{"compound": "GaAl2N3", "space_group": "Cmc21", "method": "DFT-r2SCAN", "ion-clamped dielectric constant": 4.57, "lowest optical phonon frequency at Γ [cm-1]": 183, "maximum phonon frequency ω_max at Γ (with NAC) [cm-1]": 876, "average frequency of the IR-active modes [cm-1]": 592}
{"compound": "pyrochlore lanthanum stannate", "system": "temperature: 300, grain: 20, mass of: O, mass: 4.0", "method": "Boltzmann equation in r²SCAN, with O's mass set to 4", "relative coherence contribution to the lattice thermal conductivity at 300 K (BTE, r2SCAN, one element's mass changed) [%]": 4.00, "relative weight of four-phonon processes in the scattering of heat-conducting phonons at 300 K after changing the mass of one atomic species (r2SCAN Boltzmann transport) [%]": 6.0, "mean free path Λ_50 at which the normalized cumulative κ_lat reaches 0.5 (r²SCAN BTE, one element's mass modified, T = 300 K) [nm]": 110.1, "κ_L along a at 300 K (BTE, r2SCAN, one element's mass modified) [W/(m·K)]": 12.03, "phonon thermal conductivity along the b axis at T = 300 K from r²SCAN Boltzmann transport calculations with the mass of one atomic species modified [W/(m·K)]": 12.03, "c-axis lattice thermal conductivity at 300 K from the Boltzmann transport equation in r2SCAN with the atomic mass of one element altered [W/(m·K)]": 12.03}
{"compound": "double perovskite barium holmium niobate", "method": "r²SCAN0", "volume [Å³/atom]": 14.8}
{"compound": "Na4Mn5O12", "space_group": "C2", "method": "DFT-r2SCAN", "remark": "the magnetic order is undecided", "net magnetization [μ_B/atom]": 0.14}